Calculations on Cu3Al (space group Pmmn, no. 59) (0.2 at.% excess Cu, with the a axis shorter than b) with RPBE + dilute-defect thermodynamics (remark: the same calculation in r2SCAN missed its lab check on diffusion in compounds; a lower path may exist) yield an effective activation energy at 300 °C of diffusion by the Al antisite-vacancy pair, formation plus migration (along c) of 2.22 eV, an effective activation energy at 300 °C of diffusion by the Cu antisite-vacancy pair, formation plus migration (along c) of 1.89 eV and an effective activation energy at 300 °C of diffusion by the divacancy, formation plus migration (along c) of 2.77 eV. Calculations on Ru2Al3 (space group I4/mmm, no. 139) (0.2 at.% excess Al) with r2SCAN + dilute-defect thermodynamics (remark: this method missed its lab check on diffusion in compounds; uses lower magnetic states in which it wasn't relaxed) yield an effective activation energy at 300 °C of diffusion by the Al antisite-vacancy pair, formation plus migration (along c) of 3.93 eV. Calculations on Al3V (space group I4/mmm, no. 139) (0.2 at.% excess V, D022 structure) with RPBE + dilute-defect thermodynamics (remark: the same calculation in r2SCAN missed its lab check on diffusion in compounds; uses lower magnetic states in which it wasn't relaxed) yield an effective activation energy at 300 °C of diffusion by the Al antisite-vacancy pair, formation plus migration (along c) of 9.22 eV and an effective activation energy at 300 °C of diffusion by the V antisite-vacancy pair, formation plus migration (along c) of 2.32 eV. With r2SCAN + dilute-defect thermodynamics, we obtain for Ni2Al3 (space group P-3m1, no. 164) (0.2 at.% excess Ni) (remark: this method missed its lab check on diffusion in compounds; a lower path may exist) an effective activation energy at 300 °C of diffusion by the Al antisite-vacancy pair, formation plus migration (in the basal plane) of 5.10 eV, an effective activation energy at 300 °C of diffusion by the Ni antisite-vacancy pair, formation plus migration (in the basal plane) of 5.38 eV and an effective activation energy at 300 °C of diffusion by the divacancy, formation plus migration (in the basal plane) of 4.93 eV.